Calculated properties

Task: estimate the LDA on r2SCAN+rVV10 geometries result for the 180° polarization domain wall on the (100) plane of orthorhombic ZrO2 (space group No. 29, Pca2_1) (tetragonal distortion pattern preserved, polar layers aligned, strain perpendicular to the polar axis of +1.5% along a and 0% along b) (remark: not checked against measurements).
Answer: γDW 224.4 mJ/m² and barrier for the whole wall to move one step, with oxygen staying in its cation tetrahedron 89.5 mJ/m²

Task: estimate the r2SCAN result for the 180° polarization domain wall on the (010) plane of orthorhombic HfO2 (space group No. 29, Pca2_1) (with the tetragonal pattern kept and the polar layers in register) (remark: not checked against measurements).
Answer: γDW 387 mJ/m², domain-wall migration barrier for a one-step move of the whole wall, oxygen crossing the cation plane 572.1 mJ/m² and polarization step across the DW, with oxygen crossing the cation plane 138.7 μC/cm2

Task: estimate the r2SCAN+rVV10 result for the 180° wall between polar domains on the (11-20) plane of wurtzite Al0.500Mg0.250Zr0.250N (armchair IDB, one random alloy configuration, 240 sites) (remark: not checked against measurements; the walls aren't all flat).
Answer: γDW 173 mJ/m² and average domain wall migration barrier per unit area for a one-step advance of a flat wall 105 mJ/m²

Task: estimate the r2SCAN+rVV10 result for the 180° wall between polar domains on the (11-20) plane of wurtzite MgSe (armchair polarity inversion boundary) (remark: not checked against measurements).
Answer: γDW 97.4 mJ/m², barrier to domain-wall propagation by one step, whole wall moving together 96.7 mJ/m², field for barrierless sideways motion of the domain wall as a whole at T = 0 K 19 MV/cm and ΔP (across the wall) 101.0 μC/cm2

Task: estimate the r2SCAN result for the 180° polarization domain wall on the (100) plane of orthorhombic Hf0.5Zr0.5O2 (space group No. 29, Pca2_1) (with the tetragonal pattern reversed and the polar layers in register, cations ordered in planes that alternate along c, at -2% biaxial strain across the polar axis) (remark: not checked against measurements).
Answer: γDW 179.3 mJ/m², domain-wall migration barrier for a one-step move of the whole wall, oxygen crossing the cation plane 45.2 mJ/m² and polarization step across the DW, with oxygen crossing the cation plane 133.3 μC/cm2

Task: estimate the r2SCAN on r2SCAN+rVV10 geometries result for the 180° wall between polar domains on the (21-30) plane of wurtzite Ga0.870Sc0.130N (kinked IDB*, kink spacing 2½ cells, migrating by kink motion, single random configuration of 216 sites) (remark: not checked against measurements).
Answer: γDW 295 mJ/m²

Task: estimate the HSE06 on r2SCAN+rVV10 geometries result for the 180° domain wall on (11-20) in wurtzite Al0.833Sc0.083Ga0.083N (the armchair inversion boundary, one random arrangement of 240 sites) (remark: not checked against measurements).
Answer: γDW 271 mJ/m² and average domain wall migration barrier per unit area for a one-step advance of a flat wall 293 mJ/m²

Q: What does HSE06 on r2SCAN+rVV10 geometries give for the 180° domain wall on (010) in polar orthorhombic (Pca21) Zr0.806Ti0.194O2 (with the tetragonal pattern kept and the polar layers in register, one random arrangement of 216 sites) (remark: not checked against measurements; the walls aren't all flat)?
A: The γDW is 30 mJ/m².

Q: What does PBEsol give for the 180° wall between polar domains on the (21-30) plane of wurtzite AlN (IDB*, kink density 1 per 2.5 cells, wall displacement via kink migration, εxx = εyy = +1% with z along the polar axis) (remark: not checked against measurements)?
A: The γDW is 272.4 mJ/m², the barrier to domain-wall propagation by one step, whole wall moving together is 163.8 mJ/m² and the ΔP (across the wall) is 257.5 μC/cm2.

Q: What does LDA on r2SCAN+rVV10 geometries give for the 180° wall between polar domains on the (31-40) plane of wurtzite ZnS (IDB*, kink density 1 per 3.5 cells, wall displacement via kink migration, εxx = εyy = +2% with z along the polar axis) (remark: not checked against measurements)?
A: The γDW is 168.5 mJ/m² and the barrier to domain-wall propagation by one step, whole wall moving together is 62.7 mJ/m².

Q: What does PBEsol give for the 180° domain wall on (31-40) in wurtzite GaP (an IDB* with a kink every 3½ cells, whose step moves those kinks) (remark: not checked against measurements)?
A: The γDW is 265.9 mJ/m², the barrier to domain-wall propagation by one step, whole wall moving together is 137.1 mJ/m² and the ΔP (across the wall) is 189.0 μC/cm2.

Q: What does r2SCAN+rVV10 give for the 180° domain wall on (10-10) in wurtzite Ga0.630Sc0.370N (the zigzag inversion boundary IDB*, one random arrangement of 216 sites) (remark: not checked against measurements)?
A: The γDW is 200 mJ/m² and the average domain wall migration barrier per unit area for a one-step advance of a flat wall is 307 mJ/m².

Q: What does r2SCAN give for the 180° polarization domain wall on the (100) plane of orthorhombic Hf0.75Zr0.25O2 (space group No. 29, Pca2_1) (with the tetragonal pattern reversed and the polar layers in register, cations ordered with one Zr in each 12-atom cell) (remark: not checked against measurements)?
A: The γDW is 278.1 mJ/m², the domain-wall migration barrier for a one-step move of the whole wall, oxygen crossing the cation plane is 43.1 mJ/m² and the polarization step across the DW, with oxygen crossing the cation plane is 137.8 μC/cm2.

Q: What does HSE06 on r2SCAN+rVV10 geometries give for the 180° wall between polar domains on the (31-40) plane of wurtzite CdSe (IDB* model, kink interval 3½ cells, step mechanism: kink motion) (remark: not checked against measurements)?
A: The γDW is 97.2 mJ/m² and the barrier to domain-wall propagation by one step, whole wall moving together is 44.0 mJ/m².

Q: What does r2SCAN+rVV10 give for the 180° wall between polar domains on the (11-20) plane of wurtzite Al0.667Mg0.167Ti0.167N (armchair IDB, one random alloy configuration, 240 sites) (remark: not checked against measurements)?
A: The γDW is 254 mJ/m² and the average domain wall migration barrier per unit area for a one-step advance of a flat wall is 161 mJ/m².

Task: estimate the HSE06 on r2SCAN+rVV10 geometries result for the 180° wall between polar domains on the (11-20) plane of wurtzite Zn0.833Cd0.167O (armchair IDB, one random alloy configuration, 240 sites) (remark: not checked against measurements).
Answer: γDW 152 mJ/m² and average domain wall migration barrier per unit area for a one-step advance of a flat wall 133 mJ/m²